DFT results

crystal & space group & case & functional & remark & result \\
\hline
theta-Al$_2$O$_3$ & - & complex formed by an oxygen-site vacancy and a gallium substitutional on aluminum (VO–GaAl), charge -1, spin 1/2, on the Al site with 4 O at a mean 1.77 Å and the O site with 3 Al at a mean 1.79 Å, about C1 symmetry, nucleus: O with 3 Al at 1.88 to 1.94 Å and 1 Ga at 1.99 Å, 4.54 Å from the atom with the most spin & r2SCAN on HSE06 geometries & - & nuclear quadrupole coupling constant of ¹⁷O -0.59 MHz; N↑ − N↓ in the atom's Voronoi cell 0.046 electrons \\
HfZrO$_4$ & Pc & complex formed by an yttrium substitutional on hafnium and a tungsten substitutional on hafnium (YHf–WHf), polar orthorhombic phase, Hf and Zr in alternate (001) planes, charge 0, spin 1/2, about C1 symmetry, nucleus: O with 1 W at 2.07 Å, 2 Zr at 2.17 to 2.33 Å and 1 Hf at 2.29 Å, 2.07 Å from the atom with the most spin & r2SCAN on HSE06 geometries & - & nuclear quadrupole coupling constant of ¹⁷O -2.02 MHz; N↑ − N↓ in the atom's Voronoi cell 0.040 electrons \\
monoclinic HfO$_2$ & - & complex formed by a lutetium substitutional on hafnium and an aluminum substitutional on hafnium (LuHf–AlHf), charge -1, spin 1/2, about C1 symmetry, nucleus: O with 3 Hf at 2.10 to 2.15 Å and 1 O at 2.18 Å, 2.18 Å from the atom with the most spin & r2SCAN on HSE06 geometries & this charge is never the stable one & nuclear quadrupole coupling constant of ¹⁷O -5.55 MHz; N↑ − N↓ in the atom's Voronoi cell 0.406 electrons \\
ZrSiO$_4$ & I4$_1$/amd & complex formed by hydrogen at an interstitial site and a phosphorus substitutional on silicon (H$_{i}$–P$_{Si}$), charge -1, spin 1/2, about C1 symmetry, nucleus: O with 1 Si at 1.61 Å and 2 Zr at 2.20 to 2.22 Å, 2.22 Å from the atom with the most spin & r2SCAN on HSE06 geometries & this charge is never the stable one; the sign means little, as η is near 1 & nuclear quadrupole coupling constant of ¹⁷O 2.42 MHz \\